ordered Sn2.5Ge0.5Si2C (Cm)
functional: HSEsol
V/N: 21 A^3/atom

AgSeO3 (P21/m), +1.5% biaxial strain in the (001) plane
functional: AM05
calculated minimum direct band gap: 0.971 eV

V9Ti2Re (Cmmm), under biaxial strain of +3% in the (010) plane
functional: GGA-PBEsol
remark: without LO-TO splitting
ω_max(Γ): 266 cm-1

V7Rh (Im-3m)
functional: GGA-PBEsol
electrical resistivity at 300 K: 25 micro-ohm cm

Mg2SiO4 (P-3m1), under uniaxial strain of +3.6% in the [11-20] direction, other dimensions fixed
functional: r²SCAN
mean nearest-neighbor separation: 1.774 Å
min. O–1NN distance: 1.619 Å
first-shell O bond distance (max.): 1.659 Å

ScIr3 (Pm-3m), with the lattice vectors of TiIr3
functional: PET-OMAD-S (machine-learned potential)
remark: without LO-TO splitting
ω_max(Γ): 300 cm-1

ordered Cd0.2Mg0.8Se0.8Te0.2 (Imm2)
functional: r²SCAN
softest optical mode frequency at q = 0 (negative if unstable): 37.22 cm-1

BaRaCaSeO6 (F-43m), with the lattice vectors of BaRaCaTeO6
functional: GGA-PBEsol
total (electronic + ionic) dielectric constant: 24

Cd2Hg2ZnS5 (R3m), -1.5% biaxial strain in the (0001) plane
functional: Stillinger-Weber (force field)
strain-induced change in total energy: 4.610 meV/atom
avg. in-plane stress (+ = tension): -2.103 GPa

TaAu5 (C2/m)
functional: vdW-DF3-opt1
enthalpy of formation: 0.0 eV per atom

Mg2Hf2AsP3 (Pm)
functional: r²SCAN
remark: without LO-TO splitting
ω_max(Γ): 332 cm-1

Cd2HgZn3S6 (P3m1), under biaxial strain of -2% in the (10-10) plane
functional: HSEsol+SOC
calculated minimum direct band gap: 1.763 eV